Calculated properties

We ran ωB97M-V with measured sublimation enthalpies and rev-vdW-DF2's formation energy of the solid on the reaction 2 Co(acac)3(g) + 9 Al(CH3)3(g) → Co2Al9(s) + 1/2 CH3CHCH2(g) + 27/2 C2H4(g) + 12 CO(g) + 33/2 CH4(g) (acac: acetylacetonate) (remark: this method missed its lab check) and found that its ΔH_298K for the reaction is 7.93 eV. We ran HISS on a native silicon interstitial in beta-Si₃N₄ [No. 176] (total magnetization (μB): 1 for q = -1, 0 for q = -2) (remark: such values missed their lab check) and found that its photoluminescence linewidth at 0 K for recombination of a valence-band hole with the defect in charge state -2 is 0.57 eV. We ran PBEsol on interstitial calcium diffusion in HfO₂ [No. 29] (path: the lowest for long-range travel along one line, charge +2) (remark: depends on the cell's size; a rival form or path lies close; not checked against measurements) and found that its migration volume (positive if pressure raises the barrier) is 4.2 Å^3, its dE_m/dε for in-plane biaxial strain, (001) plane (ε > 0 in tension) is -185 meV/% and its strain derivative of the migration barrier for uniaxial stress along [100] (tensile strain positive) is -158 meV/%. We ran r2SCAN on the asymmetric 64° (7 5̄ 10)/(3 1̄ 22) GB in C11b-MoSi₂ and found that its excess volume per unit area is 0.40 Å, its minimum Si–Si separation is 2.26 Å, its minimum Si-Mo distance is 2.36 Å and its minimum Mo–Mo separation is 3.01 Å. When an In atom (neighbours O at 2.09, 2.11, 2.24, 2.34 and 2.49 Å; nearest metal Zn at 2.94 Å; 1.93 Å from the defect) with the most spin in its sphere at an O vacancy (charge +1; the missing O was bonded to 1 In, 1 Ga and 1 Zn; nearest metals In at 1.9 Å, Zn at 2.2 Å, Ga at 2.8 Å, Zn at 3.1 Å and Zn at 3.3 Å) in amorphous In-Ga-Zn oxide (In:Ga:Zn = 1:1:4) is calculated with HSE06 on r²SCAN geometries (remark: a learned potential made the glass; it may ionize in a larger cell; this form is never the stable one in HSE06), the s-projected atomic spin population (PAW sphere) is 0.155 electrons, the np↑ − np↓ within the atomic PAW sphere is 0.055 electrons and the atomic d spin population ρd within the PAW radius is 0.006 electrons. When an O atom (neighbours Zn at 1.95 Å (which has 4 O), Zn at 2.08 Å (5 O), In at 2.20 Å (5 O), In at 2.22 Å (6 O); 2.41 Å from the defect) at interstitial H (charge 0; as H on metal; nearest metals Zn at 1.8 Å, In at 2.0 Å, In at 2.7 Å, Zn at 2.9 Å and Zn at 3.6 Å) in a-In–Ga–Zn–O with cation ratio In:Ga:Zn = 5:1:3 is calculated with HSE06 on r²SCAN geometries (remark: a learned potential made the glass; the structure isn't a minimum in HSE06; this form is never the stable one in HSE06), the s-projected atomic spin population (PAW sphere) is 0.006 electrons and the np↑ − np↓ within the atomic PAW sphere is 0.162 electrons. We ran ωB97M-V//ωB97X-D3(BJ) on gaseous CH3CHNHCH2CH3 (remark: not checked against measurements) and found that its adiabatic ionisation potential (AIP) is 5.18 eV. When Ni12P5 [I4/m] is calculated with r²SCAN+rVV10//rev-vdW-DF2 (remark: not checked against measurements; has imaginary modes), the ΔEf (from solid Ni and black phosphorus) is -0.49 eV atom⁻¹. We ran PBEsol on Y-doped wurtzite AlN with Y on 33.3% of cation sites ((0001) epitaxial film, 0% biaxial strain, alloy modeled by one Al₃₂Y₁₆N₄₈ SQS) (remark: not checked against measurements) and found that its cell parameter a is 3.350 Å and its lattice parameter c is 5.151 Å. We ran ωB97M-V/C-PCM//B3LYP-D4 on the oxidation of the Si–H bond in Si(OH)₃-H by H₂O₂ in aqueous solution (microsolvated by 3 additional H2O, c(etchant) = 1 mol/L, oxidation in multiple steps) (remark: this method missed its lab check) and found that its G(reactant complex) − G(separated reactants) at 25 °C is 15.7 kJ/mol, its Gibbs free energy difference ΔG at 25 °C of transition state 1 (Si-O formation accompanied by H transfer) with respect to the sum of the isolated reactants is 80.3 kJ/mol, its ΔG(separated reactants → intermediate adduct) at 25 °C is 77.3 kJ/mol, its ΔG(TS2) vs. separated reactants (O–H formation, Si–H and O–O scission, H transfer, 25 °C) is 129.9 kJ/mol and its free energy of the product complex with respect to the isolated reactants at 25 °C is -436.7 kJ/mol. We ran PBEsol on HSE06 geometries on the mean line of the regular Zr atoms inside the amorphous Hf0.5Zr0.5O2 in a stack of Hf₀.₅Zr₀.₅O₂-on-SiO₂ dielectric stack on the (001) surface of silicon (remark: one small model of the interface) and found that its standard deviation of the initial-state Zr 3d core-level shift across atoms is 0.20 eV. We ran r²SCAN-D4//ωB97X-D3(BJ) on the reaction ZrCl(OH)₃(g) + e⁻ → ZrCl(OH)₂(g) + OH⁺(g) + 2e⁻ (remark: not checked against measurements) and found that its 0 K thermochemical threshold energy is 18.26 eV. When an N atom (in C2H6N; bonded to 2 C, and to 2 Zr of the surface) of the adsorbed product of the step SiMe3(NMe2) → SiMe3* + NMe2* on bare (1̄11) surface of monoclinic ZrO₂ (adsorption density 0.75 nm⁻²) is calculated with r²SCAN ΔSCF on r²SCAN+rVV10 geometries (remark: its lab check passed, but had no case like this; the product may have lower forms), the N 1s binding energy (referenced to the vacuum level of the adsorbate-free surface, calibrated to one measured line) is 402.70 eV. We ran r2SCAN on interstitial fluorine diffusion in TaN [No. 187] (highest-lying saddle-point configuration for fluorine migration in the [001] direction, with 3 N and 6 Ta beside the migrating atom) and found that its minimum F-N distance is 2.01 Å, its minimum F-Ta distance is 2.26 Å, its d(F–nearest ideal N site) is 1.70 Å and its site-to-site distance d for the F jump is 2.89 Å. When wurtzite AlN with Sc on 41.7% of the cation sites ((0001) film at -3% biaxial strain, one quasi-random Al28Sc20N48 cell) is calculated with r2SCAN (remark: the same calculation in r2SCAN+rVV10 missed its lab check), the ε∞ perpendicular to c is 5.10 and the ε∞ parallel to c is 5.29. We ran r²SCAN+rVV10 on a freestanding (001)-oriented monoclinic Hf₀.₅Zr₀.₅O₂ (P21/c) thin film with a thickness of 6 cation layers (ordering: alternating Hf/Zr planes, biaxial strain: +3%, adsorbates: none) (remark: not checked against measurements) and found that its in-plane σ_bulk parallel to the 5.26 Å cell edge at the same strain (σ > 0 in tension) is 11.08 GPa, its tension-positive in-plane stress of the strain-matched bulk at right angles to the 5.26 Å cell edge is 13.04 GPa, its magnitude of the in-plane shear stress along the 5.26 Å cell edge in the bulk crystal at the same strain is 0.00 GPa, its surface stress along the 5.26 Å cell edge (tensile positive) is -0.64 N/m, its τ⊥ (surface stress normal to the 5.26 Å cell edge, tension positive) is -0.74 N/m and its magnitude of the shear component of the surface stress along the 5.26 Å axis is 4.63 N/m. We ran r²SCAN+rVV10 on the band of the rock of CH3 bonded to N (the lower in wavenumber of 2 such; 3 modes per cell) at the reacting site after the step O-H* + SiMe3(NMe2) → O-SiMe2(NMe2)* + CH4 on a-SiO₂ (4.1 OH/nm²) (cell area 1.5 nm²) (remark: such values missed their lab check in r2SCAN+rVV10; one small patch, and a learned potential made the glass; noisy force constants; the product may have lower forms) and found that its harmonic vibrational frequency of the band's lowest mode is 1138 cm⁻¹ and its harmonic wave number of the uppermost mode in the band is 1184 cm⁻¹. When the reaction GeHF₂-GeH₃ + HF₂⁻ (Ge-Ge cleavage, aqueous, Ge cluster model) (microsolvated by 3 extra waters, 1 mol/L etchant, associative route) is calculated with ωB97M-V/SMD//B3LYP-D4 (remark: this method missed its lab check; no saddle was found, so a constrained structure stands in for it), the Gibbs free energy difference ΔG at 25 °C of transition state 1 (Ge-F formation accompanied by H transfer) with respect to the sum of the isolated reactants is 26.9 kJ/mol. We ran HSE06-D3(BJ)//r²SCAN+rVV10 on the reaction Mo(cht)(CO)3 → Mo(cht)(CO)2* + CO (Mo(cht)(CO)3 = tricarbonyl(cycloheptatriene)molybdenum) at a full inhibitor layer of bis(dimethylamino)dimethylsilane (bound by SiMe2(NMe2)2 + H* → SiC4H12N* + C2H7N; 1.8 per nm²), less one molecule per cell, on amorphous Al₂O₃ surface with an OH density of 7.2 nm⁻² (1.11 nm² supercell) (remark: not checked against measurements; one patch of a glass that a learned potential made; the slab has a lower form) and found that its TS energy relative to separated reactants is 0.42 eV, its activation barrier from the adsorbed state is 1.54 eV, its shift of the transition-state energy by the inhibitor, inhibited less uninhibited surface, each at its best site is 0.15 eV, its energy change of reaction from isolated reactants to adsorbed products is -0.09 eV and its reaction energy from the separated reactants to the separated products is -0.29 eV. When the isolated neutral Xe–Xe diatomic system (most stable electronic state found within the spin-unrestricted approach) is calculated with scalar-relativistic r²SCAN, the expectation value of S² at a separation of 2.4 Å is 0.00, the expectation value of S² at a separation of 2.6 Å is 0.00, the expectation value of S² at a separation of 2.8 Å is 0.00, the expectation value of S² at a separation of 3 Å is 0.00, the expectation value of S² at a separation of 3.25 Å is 0.00 and the expectation value of S² at a separation of 3.5 Å is 0.00. When an In atom (bonded to 6 O; 3.38 Å from the defect) at interstitial H (charge -1; as H on metal; nearest metals Zn at 1.6 Å, In at 1.8 Å, In at 3.2 Å, In at 3.4 Å and Ga at 3.5 Å) in a-In–Ga–Zn–O with cation ratio In:Ga:Zn = 2:1:1 is calculated with HSE06 on r²SCAN geometries (remark: such values missed their lab check, which had only other elements; a learned potential made the glass; usually not the lowest form at this charge; includes a lasting rearrangement of the glass; the sign means little, as η is near 1), the ¹¹⁵In C_Q is 223 MHz. When a gallium-site vacancy in beta-Ga₂O₃ (Ga site, CN = 4 (O), d_avg = 1.84 Å, M = 1 μB (q = 0), 2 μB (q = -1), metastable at q = 0) is calculated with DD-r²SCAN (remark: one charge is never the lowest (negative U); may be a broken-symmetry spin state; the host also self-traps holes; such values missed their lab check), the photoluminescence linewidth at 0 K for recombination of a valence-band hole with the defect in charge state -1 is 0.47 eV. We ran r²SCAN+rVV10 on a top Al atom (originally bonded to 5 F) carrying 1 N2H4 on α-AlF3(01-12) at its fivefold site (1.92 nm² cell) and found that its atomic charge of Al from Bader analysis is 2.64 e, its net Bader charge of all ligands is 0.06 e, its outward atomic displacement of Al is 0.20 Å, its shortest aluminum–surface bond length is 1.79 Å and its remaining surface coordination of the Al atom, ligands excluded is 5. When OH group replacing one Se atom in a suspended 1T-SnSe₂ monolayer is calculated with rev-vdW-DF2 (remark: a shallow level, mostly set by the cell's size; depends on the cell's size; such values missed their lab check), the charge-state transition level (+1/0) referenced to the VBM is 0.38 eV, the charge-state transition level (+1/0) under the CBM is 0.33 eV and the (+1/0) transition level referenced to vacuum is -5.79 eV.